{"compound": "cubic Fe15Pd", "space_group": "Pm-3m", "method": "r2SCAN", "density of states within about 0.4 eV of the Fermi energy [states/eV per atom]": 0.656, "spin polarization around the Fermi energy [%]": -60.35, "largest local magnetic moment (spin contribution) [μ_B]": 2.869}
{"compound": "orthorhombic Ru2NiAg", "space_group": "Cmmm", "system": "substitutional In impurity at the Ru site, sublattice concentration 1/18", "method": "r2SCAN", "density of states within about 0.4 eV of the Fermi energy [states/eV per atom]": 1.274}
{"compound": "La3Y12Sc", "space_group": "P4/mmm", "system": "Gd substituting for La (site 2 of 2), 1 in 6", "method": "PBEsol", "density of states within about 0.4 eV of the Fermi energy [states/eV per atom]": 1.575, "spin polarization around the Fermi energy [%]": -1.67, "total spin magnetic moment of the cell [μ_B]": 7.142, "largest local magnetic moment (spin contribution) [μ_B]": 7.290}
{"compound": "rhombohedral Sc8CAs3S3", "space_group": "R-3m", "system": "substitutional P impurity at the As site, sublattice concentration 1/6", "method": "PBEsol", "density of states within about 0.4 eV of the Fermi energy [states/eV per atom]": 0.510}
{"compound": "Ca2Ir4NiP3", "space_group": "P-4m2", "method": "HSEsol", "density of states within about 0.4 eV of the Fermi energy [states/eV per atom]": 0.414}
{"compound": "rhombohedral SrIr2Zn", "space_group": "R-3m", "system": "neutral Zn vacancy, calculated in a cell of 32 atoms", "method": "optPBE-vdW", "density of states within about 0.4 eV of the Fermi energy [states/eV per atom]": 0.782}
{"compound": "monoclinic MoAl4", "space_group": "Cm", "system": "substitutional Ga impurity at the Al site (site 6 of 7), sublattice concentration 1/24", "method": "LDA", "density of states within about 0.4 eV of the Fermi energy [states/eV per atom]": 0.365}
{"compound": "monoclinic Hf3S2SeTe3", "space_group": "Cm", "system": "neutral Te antisite on the S site (site 2 of 2), calculated in a cell of 27 atoms", "method": "r2SCAN", "density of states within about 0.4 eV of the Fermi energy [states/eV per atom]": 0.141}
{"compound": "monoclinic TiHf2TaSe8", "space_group": "P2/m", "system": "substitutional Bi impurity at the Hf site (site 1 of 2), sublattice concentration 1/4", "method": "r²SCAN+D3(BJ)", "density of states within about 0.4 eV of the Fermi energy [states/eV per atom]": 0.450}
{"compound": "orthorhombic NiAg2Cu5", "space_group": "Pmmm", "method": "PBEsol", "density of states within about 0.4 eV of the Fermi energy [states/eV per atom]": 0.443}
{"compound": "tetragonal Pd4Fe7PtCo4Ni4", "space_group": "I4mm", "method": "r2SCAN", "density of states within about 0.4 eV of the Fermi energy [states/eV per atom]": 0.634, "spin polarization around the Fermi energy [%]": -51.66, "largest local magnetic moment (spin contribution) [μ_B]": 3.486}
{"compound": "Nb3V2Tl", "space_group": "Cmmm", "method": "r2SCAN", "density of states within about 0.4 eV of the Fermi energy [states/eV per atom]": 0.899, "enthalpy of mixing ΔH_mix from the Cmmm end members V5Tl and Nb5Tl [meV per atom]": 68.83}
{"compound": "Co2AgS4", "space_group": "I41/amd", "system": "Se substituting for S, 1 in 16", "method": "N12", "density of states within about 0.4 eV of the Fermi energy [states/eV per atom]": 0.508}
{"compound": "A15 Nb3Ge", "method": "HSEsol", "density of states within about 0.4 eV of the Fermi energy [states/eV per atom]": 0.895}
{"compound": "orthorhombic Ti3VC3", "space_group": "Cmcm", "system": "substitutional Ta impurity at the Ti site (site 2 of 2), sublattice concentration 1/12", "method": "PBEsol", "density of states within about 0.4 eV of the Fermi energy [states/eV per atom]": 0.444}
{"compound": "tetragonal Pd3Al", "space_group": "P4/mbm", "system": "substitutional Si impurity at the Al site, sublattice concentration 1/8", "method": "PBEsol", "density of states within about 0.4 eV of the Fermi energy [states/eV per atom]": 0.583}
{"compound": "monoclinic Sn5Se6", "space_group": "C2/m", "method": "LDA", "density of states within about 0.4 eV of the Fermi energy [states/eV per atom]": 0.403}
{"compound": "hexagonal YScPt4Al2", "space_group": "P-6m2", "system": "neutral Al antisite on the Y site, calculated in a cell of 32 atoms", "method": "PBEsol", "density of states within about 0.4 eV of the Fermi energy [states/eV per atom]": 0.462}
{"compound": "trigonal Sr3PtIn3Sn2", "space_group": "P31m", "system": "neutral In vacancy, calculated in a cell of 27 atoms", "method": "r²SCAN+rVV10", "density of states within about 0.4 eV of the Fermi energy [states/eV per atom]": 0.450}
{"compound": "rhombohedral Mn4GeS8", "space_group": "R-3m", "system": "neutral Mn vacancy (site 1 of 2), calculated in a cell of 26 atoms", "method": "r²SCAN+rVV10", "density of states within about 0.4 eV of the Fermi energy [states/eV per atom]": 0.266, "spin polarization around the Fermi energy [%]": 48.56, "total spin magnetic moment of the cell [μ_B]": 21.31, "largest local magnetic moment (spin contribution) [μ_B]": 4.085}
{"compound": "W2VSnS8", "space_group": "Cm", "system": "Mo substituting for W (site 1 of 2), 1 in 4", "method": "HSE06", "density of states within about 0.4 eV of the Fermi energy [states/eV per atom]": 0.260}
{"compound": "Zr3W3C5", "space_group": "Cm", "system": "Hf substituting for Zr (site 1 of 2), 16.7% Hf", "method": "revTPSS", "density of states within about 0.4 eV of the Fermi energy [states/eV per atom]": 0.371}
{"compound": "monoclinic VPd2NiGe2", "space_group": "P21/m", "method": "HSE06", "density of states within about 0.4 eV of the Fermi energy [states/eV per atom]": 0.409}
{"compound": "trigonal Ti2SiMoC4", "space_group": "P3m1", "system": "substitutional N impurity at the C site (next to 1 Si and 3 Ti), sublattice concentration 1/16", "method": "SG4", "density of states within about 0.4 eV of the Fermi energy [states/eV per atom]": 0.359}